Simulation summary

PaC (protactinium carbide) [No. 63] | r2SCAN+rVV10 | formation energy: -0.26 eV/atom
BPSe2S2 [No. 81] | r2SCAN+rVV10 | formation energy: -0.24 eV/atom
1T-ZrS2 [P-3m1] | r2SCAN+rVV10 | formation energy: -1.80 eV/atom; vs experiment: formation enthalpy -135.3 kcal/mol, or -1.956 eV/atom (298 K)
gurimite (V2Ba3O8) | DFT (r2SCAN) | formation energy: -3.15 eV/atom
nitratine (NaNO3) | DFT (r2SCAN) | formation energy: -1.01 eV/atom; vs experiment: formation enthalpy -111.54 kcal/mol (soda niter, 298 K)
L12 Ni3Ge [No. 221] | DFT (PBE) | formation energy: -0.28 eV/atom; vs experiment: formation enthalpy -117 kJ/mol
KLiZnO2 (potassium lithium zinc oxide) [No. 12] | DFT (r2SCAN) | formation energy: -1.71 eV/atom
In3Hg2As3Se2 [No. 20], no spin | DFT (PBE) | formation energy: -0.24 eV/atom
GaAlWO6 (gallium aluminum tungsten oxide) [No. 102] | r2SCAN+rVV10 | formation energy: -2.56 eV/atom
ScZrV2Si2 [P4mm] | DFT (r2SCAN) | formation energy: -0.73 eV/atom
CuAl3Te5 (copper aluminum telluride) [No. 1] | DFT (r2SCAN) | formation energy: -0.49 eV/atom
ZnK2GeS4 [No. 82] | r2SCAN+rVV10 | formation energy: -1.05 eV/atom
NaLaBe4N4 (sodium lanthanum beryllium nitride) [No. 97] | DFT (r2SCAN) | formation energy: -1.13 eV/atom
PrRuGe (praseodymium ruthenium germanide) [No. 129] | DFT (r2SCAN) | formation energy: -0.71 eV/atom
NbOCl2F [P-421m] | r2SCAN+rVV10 | formation energy: -2.38 eV/atom
ZnWO4 [P2/c] | r2SCAN+D4 | formation energy: -2.17 eV/atom; vs experiment: formation enthalpy -294.6 kcal/mol (sanmartinite, 298 K)
ThSnS3 (thorium tin sulfide) [No. 62] | r2SCAN+rVV10 | formation energy: -1.55 eV/atom
Na2ZrCl6 (sodium zirconium chloride) [No. 148] | r2SCAN+rVV10 | formation energy: -2.18 eV/atom; vs experiment: Na2ZrCl6 (P-3m1): formation enthalpy -1835 kJ/mol, or -2.113 eV/atom (298 K)
MnOCl [No. 11] | r2SCAN+rVV10 | formation energy: -1.82 eV/atom
TiNb4Sn2Si (titanium niobium tin silicide) [No. 140] | DFT (PBEsol) | formation energy: -0.46 eV/atom
Rb2SF6 [No. 225] | r2SCAN+rVV10 | formation energy: -2.28 eV/atom
HoOsIrP2 (holmium osmium iridium phosphide) [No. 129] | DFT (r2SCAN) | formation energy: -1.00 eV/atom
CrIn2GeO8 [No. 38] | DFT (PBE) | formation energy: -1.58 eV/atom
Sr2NiCoO6 (strontium nickel cobalt oxide) [No. 164] | r2SCAN+U | formation energy: -1.88 eV/atom